tetragonal Cr1 Pt5 V4 [#123]
functional: r²SCAN
shear modulus: 134 GPa
Young's modulus: 333 GPa
Poisson ratio: 0.24
density: 14.4 g/cm³
hydrostatic bulk modulus: 217 GPa
universal anisotropy index: 0.80

rhombohedral Ba3 S8 Ta2 [#166]
functional: r2SCAN+rVV10
shear modulus: 17.3 GPa
Young's modulus: 45.8 GPa
Poisson ratio: 0.32
density: 4.73 g/cm³
hydrostatic bulk modulus: 41.8 GPa
universal anisotropy index: 0.47

h-BN [P63/mmc]
functional: r2SCAN+rVV10
shear modulus: 97.6 GPa
Young's modulus: 239 GPa
Poisson ratio: 0.22
density: 2.31 g/cm³
hydrostatic bulk modulus: 34.5 GPa
universal anisotropy index: 104
measured: Young's modulus 84 GPa (hexagonal, ceramic), Poisson's ratio 0.23 (hexagonal), density 2.29 g/cm³ (hexagonal), bulk modulus 36.7 GPa (h-BN); BN (cubic, F-43m): shear modulus 405 GPa (polycrystal, 298 K)

tetragonal Ta1 V1 W4 [#123]
functional: r²SCAN
shear modulus: 119 GPa
Young's modulus: 313 GPa
Poisson ratio: 0.31
density: 17 g/cm³
hydrostatic bulk modulus: 279 GPa
universal anisotropy index: 0.14

rhombohedral Ca1 Se2 Sr1 [#166]
functional: r2SCAN+rVV10
shear modulus: 33.5 GPa
Young's modulus: 82.2 GPa
Poisson ratio: 0.23
density: 4.23 g/cm³
hydrostatic bulk modulus: 50.0 GPa
universal anisotropy index: 0.51

tetragonal Ba2 Ca2 Mg1 [#139]
functional: r²SCAN
shear modulus: 9.0 GPa
Young's modulus: 22.5 GPa
Poisson ratio: 0.25
density: 2.66 g/cm³
hydrostatic bulk modulus: 14.7 GPa
universal anisotropy index: 2.2

orthorhombic In1 Si1 Sr2 [#38]
functional: r²SCAN
shear modulus: 28.2 GPa
Young's modulus: 67.6 GPa
Poisson ratio: 0.20
density: 4.12 g/cm³
hydrostatic bulk modulus: 37.2 GPa
universal anisotropy index: 0.12

cubic Fe3 Ni1 O12 Sr4 [#229]
functional: r2SCAN+U
shear modulus: 96.1 GPa
Young's modulus: 237 GPa
Poisson ratio: 0.23
density: 5.66 g/cm³
hydrostatic bulk modulus: 147 GPa
universal anisotropy index: 0.04

tetragonal Cu1 Ni1 Ti1 [#107]
functional: r²SCAN
shear modulus: 67.0 GPa
Young's modulus: 178 GPa
Poisson ratio: 0.33
density: 7.46 g/cm³
hydrostatic bulk modulus: 175 GPa
universal anisotropy index: 2.5

orthorhombic Ge1 Mg6 Sn2 [#71]
functional: r²SCAN
shear modulus: 39.4 GPa
Young's modulus: 93.2 GPa
Poisson ratio: 0.18
density: 3.46 g/cm³
hydrostatic bulk modulus: 48.9 GPa
universal anisotropy index: 0.03

hexagonal Al12 Ca2 Pd7 [#174]
functional: r²SCAN
shear modulus: 35.9 GPa
Young's modulus: 97.2 GPa
Poisson ratio: 0.35
density: 5.40 g/cm³
hydrostatic bulk modulus: 111 GPa
universal anisotropy index: 0.66

trigonal Pd1 Sn6 Sr2 [#164]
functional: r²SCAN
shear modulus: 21.0 GPa
Young's modulus: 55.2 GPa
Poisson ratio: 0.32
density: 6.80 g/cm³
hydrostatic bulk modulus: 49.7 GPa
universal anisotropy index: 0.23

cubic B3 Ba4 Ca1 N6 [#229]
functional: r²SCAN
shear modulus: 26.1 GPa
Young's modulus: 70.4 GPa
Poisson ratio: 0.35
density: 4.76 g/cm³
hydrostatic bulk modulus: 76.3 GPa
universal anisotropy index: 0.52

tetragonal Ge1 La2 Pt4 Si3 [#115]
functional: r²SCAN
shear modulus: 53.8 GPa
Young's modulus: 144 GPa
Poisson ratio: 0.34
density: 10.9 g/cm³
hydrostatic bulk modulus: 149 GPa
universal anisotropy index: 0.92

Ca4LaIn5 [P4/mmm]
functional: r²SCAN
shear modulus: 21.8 GPa
Young's modulus: 55.4 GPa
Poisson ratio: 0.27
density: 5.03 g/cm³
hydrostatic bulk modulus: 40.2 GPa
universal anisotropy index: 3.5

orthorhombic Ca1 La1 Zn10 [#47]
functional: r²SCAN
shear modulus: 45.9 GPa
Young's modulus: 115 GPa
Poisson ratio: 0.25
density: 6.60 g/cm³
hydrostatic bulk modulus: 76.3 GPa
universal anisotropy index: 0.31